We ran optB88-vdW on a Bi dopant on a Te site (next to 3 Cd and 1 Hg) in Cd5HgSe4Te2 [Cm, No. 8] (1 in 6) (remark: doubtful: it includes the strain energy of another functional's geometry) and found that its substitution energy is 1.57 eV. When a Na dopant on a Zr site in Zr3O [R-3c, No. 167] (1 in 24) is calculated with PBEsol, the substitution energy is 2.31 eV. When a Si dopant on an As site in BaTaRuAs2 [I-4m2, No. 119] (1 in 10) is calculated with HSE06, the substitution energy is 0.83 eV. We ran PBEsol on Pd substituting for Co in MgCo2P2 [I4/mmm] (1 in 10) and found that its substitution energy is 0.85 eV. We ran HSE06 on a Co dopant on a Rh site (site 1 of 2) in Ca2Rh4NiB4 [Fmmm, No. 69] (1 in 12) and found that its substitution energy is 1.58 eV. When a Pb dopant on a Sn site in PdAgSn4 [P4/mmm, No. 123] (1 in 16) is calculated with r2SCAN+SOC (remark: doubtful: it includes the strain energy of another functional's geometry), the substitution energy is 0.12 eV. When Ga substituting for Sc (next to 2 As, 3 Sb and 1 Te) in Sc4Sb2AsTe [P2/m] (1 in 16) is calculated with SOGGA (remark: doubtful: it includes the strain energy of another functional's geometry), the substitution energy is 2.84 eV. When Sn substituting for Ge in Sc4Ge2O [I4/mmm] (1 in 10) is calculated with PET-OMAD-S (machine-learned potential), the substitution energy is 0.38 eV. When an Ag dopant on a Sn site (site 1 of 2) in BaSrSn2Se4 [P2/m, No. 10] (1 in 8) is calculated with PBEsol (remark: doubtful), the substitution energy is 1.31 eV. When a Hg dopant on an Ag site in delafossite silver aluminate [R-3m, No. 166] (1 in 7) is calculated with MACE-MPA-0 (machine-learned potential), the substitution energy is 0.55 eV. When Sb substituting for Pt in K2BaPtO4 [I-4m2] (1 in 4) is calculated with PET-OMAD-S (machine-learned potential), the substitution energy is -3.07 eV. When a W dopant on a Ca site in CaMgY2 [P4mm, No. 99] (1 in 8) is calculated with PBEsol, the substitution energy is 2.84 eV. We ran PBEsol on a Sn dopant on a Ga site in HfFeCoGa [F-43m, No. 216] (1 in 8) and found that its substitution energy is 0.56 eV. When an Ag dopant on an Au site (next to 2 Au, 2 In and 3 Sn) in Au4InSn2 [Pbam, No. 55] (1 in 16) is calculated with MS1 (remark: doubtful: it includes the strain energy of another functional's geometry), the substitution energy is 0.44 eV. We ran PET-MAD-S 1.6 (machine-learned potential) on an Al dopant on a Si site in yttrium disilicide [P6/mmm, No. 191] (1 in 24) and found that its substitution energy is -0.23 eV. We ran PBEsol on an In dopant on a Pb site in BaCaPb [Pnma, No. 62] (1 in 8) (remark: doubtful) and found that its substitution energy is 0.99 eV. When a Zn dopant on a Si site (site 2 of 2) in moganite (silica) (1 in 18) is calculated with r2SCAN+D4, the substitution energy is 9.84 eV. When a Ru dopant on a Co site in TaCoGe [F-43m, No. 216] (1 in 8) is calculated with LDA (remark: doubtful: it includes the strain energy of another functional's geometry), the substitution energy is 1.71 eV. When a Ge dopant on a Bi site in Mg2Au3Bi [P4/mmm, No. 123] (1 in 4) is calculated with r2SCAN, the substitution energy is 0.47 eV. When Li substituting for Pb (site 1 of 2) in Pb3O4 [Pbam] (1 in 12) is calculated with LAK (remark: doubtful: it includes the strain energy of another functional's geometry), the substitution energy is 2.96 eV. We ran MACE-MPA-0 (machine-learned potential) on a Ta dopant on a Pt site in Pt2Al3 [P-3m1, No. 164] (1 in 18) and found that its substitution energy is 3.84 eV. We ran PET-MAD-S 1.6 (machine-learned potential) on a Ca dopant on a Ba site in Ba2Cu6P3 [P-62m, No. 189] (1 in 6) and found that its substitution energy is 0.67 eV. When a N dopant on an O site in CsRb2IrO4 [I-4m2, No. 119] (1 in 16) is calculated with HSE06 (remark: doubtful: it includes the strain energy of another functional's geometry), the substitution energy is 3.26 eV. When a Se dopant on a Sb site (next to 1 Al and 3 In) in InAlAsSb [Pm, No. 6] (1 in 6) is calculated with r2SCAN (remark: doubtful), the substitution energy is -0.36 eV. When a Ga dopant on an Al site (4-fold site) in PdAl4Si [R-3m, No. 166] (1 in 16) is calculated with N12 (remark: doubtful), the substitution energy is -0.03 eV. When a Bi dopant on a Hg site in AgHg2GaSe4 [I-42m, No. 121] (1 in 8) is calculated with HSE06 (remark: doubtful: it includes the strain energy of another functional's geometry), the substitution energy is 1.44 eV. We ran N12 on a Li dopant on a Zn site (4-fold site) in Zn2VO4 [Imma, No. 74] (1 in 8) (remark: doubtful: it includes the strain energy of another functional's geometry) and found that its substitution energy is -1.03 eV. We ran PBEsol on a Mo dopant on a vanadium site (site 3 of 3) in HfV3Al2C2 [P3m1, No. 156] (1 in 12) and found that its substitution energy is 0.44 eV. We ran r2SCAN on Hf substituting for Sc in ScNbAs [P4/nmm] (1 in 8) and found that its substitution energy is 0.45 eV. We ran PBEsol+SOC on La substituting for U in UB2 [P6/mmm] (1 in 12) and found that its substitution energy is 1.98 eV. When a Ti dopant on a Sn site in cubic triniobium tin (1 in 8) is calculated with HSE06 (remark: doubtful: it includes the strain energy of another functional's geometry), the substitution energy is 0.51 eV. We ran PBEsol on Zr substituting for Ti in Mg2TiO4 [P4122] (1 in 4) and found that its substitution energy is -0.43 eV.